We ran r2SCAN's bands fitted to HSE06's (with spin-orbit coupling) on Li<sub>3</sub>N (space group Pm-3m) (temperature: 600, bands: hse06, doping: 21) and found that its bandgap of the input band structure (HSE06 with spin-orbit coupling, negative if the bands overlap) is 1.67 eV.
When Cu3VO4 (space group I-42m) (temperature: 600, bands: hse06, doping: 21) is calculated with r2SCAN's bands fitted to HSE06's (with spin-orbit coupling), the bandgap of the input band structure (HSE06 with spin-orbit coupling, negative if the bands overlap) is 1.79 eV.
When Sn3Ge (space group P-4m2) is calculated with r2SCAN's bands fitted to HSE06's (with spin-orbit coupling), the bandgap of the input band structure (HSE06 with spin-orbit coupling, negative if the bands overlap) is -0.28 eV.
We ran r2SCAN's bands fitted to HSE06's (with spin-orbit coupling) on Au<sub>3</sub>InO<sub>6</sub> (space group C2/m) (temperature: 900, bands: hse06, doping: 19) and found that its bandgap of the input band structure (HSE06 with spin-orbit coupling, negative if the bands overlap) is 2.54 eV.